Computed values

β-tin(1 0 0) surface (space group I41/amd, No. 141), slab thickness = 17.5 Å
functional: optB86b-vdW
electron work function: 4.18 eV
experiment: work function 4.4 eV ((100) face)

ordered Hf0.4Zr0.6S2, arsenic on the sulfur site (site 1 of 5) in a sheet, x_As = 5%
functional: r2SCAN
remark: doubtful
net μ_spin per cell: 0.333 μB
highest spin magnetic moment among all atomic sites: 0.090 μB

MgLaHg2 (space group Fm-3m, No. 225)
functional: PET-MAD-S 1.6 (machine-learned potential)
formation energy from the elements: -0.51 eV/atom

PtNi2 (space group Immm), (001) surface, 3.9 Å film
functional: PBE
remark: doubtful: it includes the strain energy of another functional's geometry
E_surf: 2.42 J/m²

HfNbCN (space group R3m, No. 160), neutral vacant nitrogen site, 28-atom simulation cell
functional: PBE
DOS near E_F (about ±0.4 eV): 0.348 states/eV per atom

lanthanum nickel borocarbide (LaNi2B2C) (space group I4/mmm, No. 139)
functional: PBEsol
formation energy from the elements: -0.47 eV/atom

ordered W0.5Mo0.5SSe (space group P3m1, No. 156), neutral copper in an interstitial position, pure-element reservoirs, 24-atom supercell
functional: rev-vdW-DF2
E_f: 1.20 eV

WC-type niobium nitride
functional: WC
DOS near E_F (about ±0.2 eV): 0.116 states/eV per atom

B2 rubidium iodide(1 1 0) surface, slab thickness = 18.5 Å
functional: HSE06
calculated lowest direct bandgap: 4.224 eV
experiment: bulk RbI (Fm-3m): band gap 6.24 eV (from Wannier series limit, n=1 and 2 lines, optical exciton series)

magnesium metasilicate (MgSiO3) (space group C2/m, No. 12)
functional: PBE
lattice constant a: 10.80 Å
b-axis lattice constant: 2.829 Å
cell parameter along the c axis: 6.390 Å
crystallographic density D_x: 3.537 g/cc
average nearest-neighbour interatomic distance: 1.787 Å
conventional-cell β: 105.1 °
experiment: MgSiO3 (phase not stated): density 3.18 g/cm³

Heusler LiAg2Sn (space group Fm-3m, No. 225), cadmium on the silver site, substitution level 1/16
functional: PET-OMAD-S (machine-learned potential)
energy of substitution: 0.21 eV

ordered Cd0.5Hg0.5S(11-20) surface (space group P3m1, No. 156), slab thickness = 6.2 Å
functional: PBEsol
ionization energy: 5.94 eV

fcc copper(0 0 1) surface, slab thickness = 9.1 Å
functional: SevenNet-0 (machine-learned potential)
E_surf: 1.49 J/m²
experiment: Cu (Fm-3m): mean surface energy 1.7 J/m² (solid-vapor)

rock-salt silver chloride(0 0 1) surface (space group Fm-3m, No. 225), slab thickness = 16.3 Å
functional: PBEsol
E_surf: 0.20 J/m²

TaWS4 (space group Cm)
functional: rev-vdW-DF2
DOS near E_F (about ±0.2 eV): 0.395 states/eV per atom

A-lanthanum oxide(0001) surface, slab thickness = 6.0 Å
functional: r2SCAN
electron affinity χ: 1.39 eV
experiment: La2O3 (P-3m1): electron affinity 1.9 eV

ScMn2AlC (space group P4/mmm)
functional: PBEsol
remark: doubtful: the cell and its end members may not have kept one structure
enthalpy of mixing ΔH_mix from the Pm-3m end members Mn3AlC and Sc3AlC: 149.8 meV/atom

ordered PbS0.5Se0.5 (space group Pmn21, No. 31)
functional: PBEsol
lattice constant a: 4.237 Å
b-axis lattice constant: 12.01 Å
cell parameter along the c axis: 4.241 Å
crystallographic density D_x: 8.082 g/cc
average nearest-neighbour interatomic distance: 2.947 Å
shortest interatomic distance d_min: 2.917 Å

GaAl2As3(0 1 0) surface (space group Imm2, No. 44), slab thickness = 6.0 Å
functional: PBE+D4
electron affinity χ: 4.67 eV

LaRhSi3(1 0 0) surface (space group I4mm, No. 107), slab thickness = 4.2 Å
functional: r2SCAN
electron work function: 4.11 eV

rock-salt NaCl (space group Fm-3m), (001) surface, 5.6 Å film
functional: SCAN
remark: doubtful: it includes the strain energy of another functional's geometry
E_surf: 0.21 J/m²
experiment: surface energy 0.3 J/m² ((001) face, extrapolated to 0 K, cleavage or contact angle)

Pt3S2Se4 (space group Cm), (010) surface, 5.6 Å film
functional: PBE
calculated E_g: 0.00 eV

YAlO3 (space group R32)
functional: PBE0@PBE
calculated max. energy gap near E_F: 6.723 eV
calculated gap between the highest occupied and lowest unoccupied levels: 6.723 eV

ordered Cs1.5K0.5Ag2TiTe4 (space group Amm2, No. 38)
functional: r2SCAN
m_e*: 1.03 m_e